DFT results

| Compound | System | Functional | Remark | Result |
|---|---|---|---|---|
| hydroxylated m-HfO2(-111) with terminal and bridging OH coverages of 2.3 and 2.3 nm⁻² | I atom (bonded to Hf of the surface; accepting 2 H bonds from O) of reacted SiI4 (split into I3Si (on Hf and O) and I (on Hf)), coverage 0.76 × 10¹⁴ cm⁻² | HSE06 ΔSCF on r2SCAN+rVV10 geometries | its lab check passed, but had no case like this; other products may be lower | I 3d5/2 binding energy (referenced to the vacuum level of the adsorbate-free surface, calibrated to one measured line) 623.62 eV |
| reconstructed alpha-cristobalite SiO2(101) slab with NH2, 2.5 HF per nm² adsorbed | removal of one surface atom as H2O(g), surface unit cell of 1.63 nm² | r2SCAN+rVV10 | not checked against measurements; an upper bound; the surface is metastable, as it has a lower form | energy of removal at the most favourable site found, using surface ligands where any are needed 5.57 eV |